Computed values

PBEsol gives Cu3Ni3Sn2 (Fmmm) ((100) plane strained biaxially by -3%) a density of states within about 0.2 eV of the Fermi level of 0.506 states/eV per atom, an energy relative to the unstrained cell of 13.84 meV/atom and a mean in-plane stress, positive in tension of -6.308 GPa.
MS-B86bl predicts that cubic ReO3 (+0.5% axial strain in the [111] direction) has a density of states within about 0.2 eV of the Fermi level of 0.225 states/eV per atom, a mean Fermi velocity of 8.604 10⁵ m/s, an energy relative to the unstrained cell of 0.175 meV/atom and a uniaxial stress, positive in tension of 0.987 GPa.
LDA gives PdCo3GeSi3 (R3) a density of states within about 0.2 eV of the Fermi level of 0.439 states/eV per atom.
r²SCAN predicts that Hf2TiCN2 (I4/mmm) has a density of states within about 0.2 eV of the Fermi level of 0.261 states/eV per atom, a Drude plasma energy (mean over directions) of 6.195 eV, a Drude plasma energy (in the basal plane) of 7.181 eV, a Drude plasma energy (along c) of 3.468 eV, a resistivity times mean free path, ρλ (mean over directions) of 10.40 10⁻¹⁶ Ω m² and a resistivity times mean free path, ρλ (in the basal plane) of 8.046 10⁻¹⁶ Ω m².
PBEsol gives NbMoPt4 (Pmmm) a density of states within about 0.2 eV of the Fermi level of 0.583 states/eV per atom, a shear modulus (Hill average) of 140.7 GPa, a Young's modulus (Hill average) of 363.2 GPa, a Poisson's ratio (Hill average) of 0.291, a longitudinal speed of sound in a polycrystal of 5.199 km/s and a transverse speed of sound in a polycrystal of 2.824 km/s.
PBEsol predicts that NbW2RuC4 (Cmm2) has a density of states within about 0.2 eV of the Fermi level of 0.261 states/eV per atom, a shear modulus (Hill average) of 249.2 GPa, a Young's modulus (Hill average) of 610.7 GPa, a Poisson's ratio (Hill average) of 0.226, a longitudinal speed of sound in a polycrystal of 7.562 km/s and a transverse speed of sound in a polycrystal of 4.502 km/s.
r²SCAN predicts that W5Mo (P-3m1) has a density of states within about 0.2 eV of the Fermi level of 0.444 states/eV per atom, a Drude plasma energy (mean over directions) of 7.631 eV, a Drude plasma energy (in the basal plane) of 7.636 eV, a Drude plasma energy (along c) of 7.620 eV, a resistivity times mean free path, ρλ (mean over directions) of 8.314 10⁻¹⁶ Ω m² and a resistivity times mean free path, ρλ (in the basal plane) of 8.314 10⁻¹⁶ Ω m².
LAK predicts that AuIn (P6_3/mmc) has a density of states within about 0.2 eV of the Fermi level of 0.419 states/eV per atom and a mean Fermi velocity of 10.28 10⁵ m/s.